Formula  Symmetry  Case  Theory  Result
Sr3AuN  Pm-3m  -  r2SCAN+SOC  density of states within about 0.2 eV of the Fermi level 0.497 states/eV per atom
Y-Ti-Pt compound YTiPt  P4/nmm, No. 129  at the lattice parameters of YScPt  HSE06  density of states within about 0.2 eV of the Fermi level 0.866 states/eV per atom
cobalt silicide Co3Si  Pm-3m, No. 221  (111) biaxial strain, ε = -0.75%  HISS  density of states within about 0.2 eV of the Fermi level 0.147 states/eV per atom; spin polarisation near the Fermi level 73.35 %; largest spin moment on one atom 1.718 μB; energy relative to the unstrained cell 1.594 meV/atom; mean in-plane stress, positive in tension -3.030 GPa
YNi2Ge  R-3m  -  HSE06  density of states within about 0.2 eV of the Fermi level 0.452 states/eV per atom; mean Fermi velocity 6.600 10⁵ m/s; shear modulus (Hill average) 44.42 GPa; Young's modulus (Hill average) 117.4 GPa; elastic constant C11 226.9 GPa; elastic constant C12 88.86 GPa
B2 LiPd  -  -  vdW-DF3-opt2  density of states within about 0.2 eV of the Fermi level 0.344 states/eV per atom; mean Fermi velocity 7.513 10⁵ m/s
CrAs2 (chromium diarsenide)  C2/m, No. 12  +4.5% [001] uniaxial strain, lateral dimensions fixed  PBEsol  density of states within about 0.2 eV of the Fermi level 0.413 states/eV per atom; energy relative to the unstrained cell 23.17 meV/atom; uniaxial stress, positive in tension 10.70 GPa
Mo-Cu-Ni compound MoCuNi2  I-4m2, No. 119  -  LDA  density of states within about 0.2 eV of the Fermi level 1.054 states/eV per atom; mean Fermi velocity 2.174 10⁵ m/s
Cu3Si (tricopper silicide)  Cmmm, No. 65  -  PBEsol  density of states within about 0.2 eV of the Fermi level 0.270 states/eV per atom; mean Fermi velocity 9.222 10⁵ m/s; Drude plasma energy (mean over directions) 7.753 eV; resistivity times mean free path, ρλ (mean over directions) 8.275 10⁻¹⁶ Ω m²
Lu2Mn3NiGe4  C222  -  LDA  density of states within about 0.2 eV of the Fermi level 0.649 states/eV per atom; spin polarisation near the Fermi level -8.30 %; largest spin moment on one atom 1.920 μB
cobalt aluminum germanide Co2AlGe2  P-3m1, No. 164  (0001) biaxial strain, ε = -2%  HSE06  density of states within about 0.2 eV of the Fermi level 0.236 states/eV per atom; energy relative to the unstrained cell 8.225 meV/atom; mean in-plane stress, positive in tension -5.401 GPa
Mg-Y-Cu-Zn compound MgYCuZn  F-43m, No. 216  at the lattice parameters of MgScCuZn  PBEsol  density of states within about 0.2 eV of the Fermi level 0.462 states/eV per atom; mean Fermi velocity 5.282 10⁵ m/s
Ba-Mg-Cu compound BaMg2Cu2  I4/mmm, No. 139  -  PBEsol  density of states within about 0.2 eV of the Fermi level 0.575 states/eV per atom
nickel tantalum fluoride NiTaF6  Fm-3m, No. 225  -  vdW-DF-cx  density of states within about 0.2 eV of the Fermi level 1.542 states/eV per atom; spin polarisation near the Fermi level 4.32 %; largest spin moment on one atom 1.131 μB
silver yttrium scandium carbide AgY2ScC  P4/mmm, No. 123  -  r2SCAN  density of states within about 0.2 eV of the Fermi level 1.008 states/eV per atom
L12 AuPd3  Pm-3m  -  HSE06  density of states within about 0.2 eV of the Fermi level 0.761 states/eV per atom; mean Fermi velocity 3.991 10⁵ m/s
tin lead germanide SnPbGe2  Pmc21, No. 26  (001) biaxial strain, ε = +0.8%  HSE06  density of states within about 0.2 eV of the Fermi level 0.039 states/eV per atom; energy relative to the unstrained cell 1.306 meV/atom; mean in-plane stress, positive in tension 0.895 GPa